First-principles data

When Cu_Zn-Liᵢ in wurtzite ZnO (charge +1, spin 1/2, about C1 symmetry, nucleus: Cu with 4 O at 1.87 to 2.29 Å and 1 Li at 2.41 Å, part of the defect and with the most spin) is calculated with r²SCAN on HSE06 geometries (remark: transition-metal guests' couplings missed their lab check; much of the isotropic part may be the PAW potential's error; the orbital term is left out, and may be large), the A_iso(⁶³Cu) is -148 MHz.
When C on O's site next to Sc on Hf's site in HfZrO4 [Pc] (polar orthorhombic phase, Hf and Zr in alternate (001) planes, charge +2, spin 1/2, on the O site with 1 Hf and 2 Zr at a mean 2.11 Å, about C1 symmetry, nucleus: Zr with 7 O at 2.09 to 2.26 Å, 3.21 Å from the atom with the most spin) is calculated with r²SCAN on HSE06 geometries, the net unpaired spin inside the atomic Voronoi polyhedron is 0.010 electrons.
We ran r²SCAN ΔSCF on an O atom (neighbours Ga at 1.83 Å (which has 4 O), Ga at 1.89 Å (5 O), In at 2.14 Å (5 O)) in amorphous indium gallium oxide with an atomic In:Ga ratio of 1:5 (pristine, quenched model 4) (remark: not checked against measurements; a learned potential made the glass) and found that its oxygen 1s core-level binding energy minus its mean value in the film without defects is -0.10 eV.
We ran HSE06 on r²SCAN geometries on an O atom (bonded to 3 In and 1 Zn; 2.80 Å from the defect) at interstitial H (charge +1; as a hydroxyl; nearest metals Zn at 2.4 Å, Zn at 2.5 Å, Zn at 2.5 Å, In at 2.8 Å and Zn at 2.9 Å) in amorphous indium zinc oxide with an atomic In:Zn ratio of 2:1 (remark: such values missed their lab check; a learned potential made the glass; the sign means little, as η is near 1) and found that its C_Q (e²qQ/h) of ¹⁷O is -2.86 MHz.
We ran binary-encounter-Bethe (BEB) theory on G0W0 levels//ωB97X-D3(BJ) on gaseous Al(SiH3)3 (name: tris(silyl)aluminium) (remark: this method missed its lab check) and found that its total electron-impact ionization cross section at the peak is 18.3 Å².
We ran r²SCAN-D4//ωB97X-D3(BJ) on gaseous Ru(CH3CH(CH3)O)F4 and found that its doublet-minus-quartet energy is 53.8 kJ/mol.
We ran PBEsol on H diffusion along the Σ13 (320)[001] symmetric tilt grain boundary in fcc Cu (remark: the same calculation in r2SCAN missed its lab check) and found that its energy of substitutional H relative to the lowest-energy H configuration there is 0.28 eV and its energy penalty for interstitial occupancy by H relative to its most stable state there is 0.00 eV.
When an O atom (bonded to 1 In and 2 Ga; 2.55 Å from the defect) at an O vacancy with one H 3.5 Å away (charge -1; as H on metal; the missing O was bonded to 3 In and 1 Ga; the metals nearest to the vacant site are In at 1.6 Å, In at 1.8 Å, In at 2.2 Å, Zn at 3.5 Å and Ga at 3.6 Å) in InGaZnO₄ in the amorphous phase is calculated with HSE06 on r²SCAN geometries (remark: such values missed their lab check; a learned potential made the glass; metals trap two of the electrons, and in HSE06 such forms are almost never as stable as charge +1; the sign means little, as η is near 1), the C_Q (e²qQ/h) of ¹⁷O is 5.04 MHz.
We ran HSE06 on an O vacancy close to the o-HfO₂(100)/a-Al₂O₃ heterointerface (3.9 Å from interface 2 in a-Al₂O₃, coordinated by 3 Al) (remark: one site in one model; this method missed its lab check) and found that its isotropic HFCC (27Al) of the atom with the largest spin population, charge state +1 is 114.3 MHz.
We ran r2SCAN on the point defect Sn_P in MoP [P6̄m2, #187] and found that its Bader charge on Sn is 0.07 e, its Sn site moment, m(Sn) is 0 μ_B, its V_rel is 10.2 Å^3, its minimum Sn-Mo distance is 2.61 angstrom and its minimum Sn-P distance is 3.14 angstrom.
We ran optB88-vdW//rev-vdW-DF2 on the dissociation of adsorbed NH₃ into adsorbed NH₂ and H on CH₂CHCH₂-precovered Ir(111) (1.9 CH₂CHCH₂ per nm²) (supercell area of 1.03 nm²) (remark: not checked against measurements) and found that its reaction energy E_rxn, non-interacting separate adsorbates is 0.26 eV.
When BaF₂ [Fm3̄m, #225] (fluorite, sheared on the (001) plane in the [110] direction, all other stresses relaxed to zero) is calculated with r2SCAN (remark: past the first instability in r2SCAN), the E_strain at shear strain γ = 24.5% is 88.6 meV/atom, the E_strain at shear strain γ = 28% is 111.5 meV/atom and the E_strain at shear strain γ = 31.5% is 134.3 meV/atom.
We ran HSE06 on the point defect Ptᵢ in HfSiO₄ [I4₁/amd, #141] (remark: a lower state may be missing; a charge may not be stable; this method missed its lab check on levels) and found that its full width at half maximum of the emission band at 300 K for electron capture at charge +1 is 0.83 eV.
We ran PBE0-D3(BJ)//ωB97X-D3(BJ) on ZrH₃Cl + H₂ → ZrH₄ + HCl (gas-phase protonolysis) (remark: the same calculation in ωB97M-V missed its lab check on transition metals' reaction enthalpies) and found that its H(products) − H(reactants) at 298 K is 211.3 kJ/mol.
When an O atom (bonded to 2 In and 2 Zn; 3.00 Å from the defect) at an O vacancy (charge +2; the missing O was bonded to 1 In and 3 Zn; nearest metals Zn at 2.1 Å, Zn at 2.3 Å, In at 2.6 Å, Zn at 2.9 Å and Zn at 2.9 Å) in amorphous indium zinc oxide with an atomic In:Zn ratio of 1:2 is calculated with r2SCAN (remark: not checked against measurements; a learned potential made the glass; without the cell's charged background, about 0.2 eV higher per unit of positive charge; with the core hole its sign may differ), the initial-state O 1s binding energy relative to the average for oxygen in the defect-free film is 0.58 eV and the O 1s BE shift (initial state only, same atom, defective minus pristine) is 0.30 eV.
When a surface N atom (bonded to H and 2 Si; 0.3 Å below the adsorbate-free surface's top heavy atom) beside reacted C2H6 (split into C2H5 (on Si) and H (on N)) on bare β-Si3N4(0001) (coverage 0.67 per nm²) is calculated with PBEsol ΔSCF on r²SCAN+rVV10 geometries (remark: its lab check passed, but had no case like this; the surface is metastable, as it has a lower form; other products may be lower), the N 1s binding energy (referenced to the vacuum level of the adsorbate-free surface, calibrated to one measured line) is 404.26 eV and the N 1s chemical shift referenced to the substrate's own N 1s line is 1.45 eV.